crystal & space group & system & functional & remark & DOS within ~0.4 eV of E$_{F}$ [states/eV per atom] \\
\hline
Ga$_{3}$PdSc$_{4}$ & Pmm2 & neutral missing Pd atom, 32-atom cell & r2SCAN-L & - & 0.827 \\
Pt$_{3}$CdMgSi & R3m & - & DFT (PBEsol) & doubtful: the average over energy may be far from the value at the Fermi level itself, and can even change the other way & 0.262 \\
GaLaCaSi & Amm2 & neutral He at an interstitial site, 28-atom cell & N12 & - & 0.600 \\
Rh$_{3}$MgB & C2 & Zn at the Mg position, 1 in 6 & DFT (PBEsol) & - & 0.641 \\
MoVS4 & - & I substituting for S (next to 2 Mo and 1 V) in a sheet, 1 in 24 & HISS & - & 0.192 \\
Sc$_{3}$Y$_{3}$MgSe$_{8}$ & R$\bar{3}$m & neutral Sc-on-Se antisite defect (5-fold site), 30-atom cell & DFT-LDA & - & 0.490 \\
technetium(III) bromide & Pmmn & neutral missing Tc atom, 32-atom cell & r2SCAN meta-GGA & - & 0.949 \\
AgPd$_{2}$Mg & P4/mmm & neutral missing Mg atom, 32-atom cell & rev-vdW-DF2 & - & 0.422 \\
AgNi$_{4}$La$_{2}$P$_{3}$ & P$\bar{4}$m2 & neutral Ni interstitial, 30-atom cell & HSE06 hybrid DFT & - & 0.346 \\
Al$_{2}$NiPt$_{3}$ & C2/m & Ir at the Pt position (next to 6 Al, 2 Ni and 4 Pt), 1 in 18 & DFT (PBEsol) & - & 0.439 \\
Zn$_{3}$Co$_{2}$La$_{4}$ & P2/m & - & DFT (PBEsol) & - & 0.880 \\
fluorite-type Sn$_{2}$Pt & - & Ru at the Sn position, 1 in 16 & TM & - & 0.460 \\
ordered Hf$_{0.2}$Zr$_{0.8}$Zn & P4/mmm & - & HSE06 hybrid DFT & - & 0.300 \\
Hf3MoC2Si2 & P3m1 & neutral C vacancy (next to 3 Hf and 3 Mo), 32-atom cell & HSE06 hybrid DFT & - & 0.277 \\
Cu$_{4}$Sr$_{2}$GeP$_{3}$ & P$\bar{4}$m2 & As at the P position (4-fold site), 1 in 12 & MS-B86bl & - & 0.296 \\
Ru$_{2}$La$_{3}$ & R$\bar{3}$c & K at the La position, 1 in 18 & HSE06 hybrid DFT & - & 0.448 \\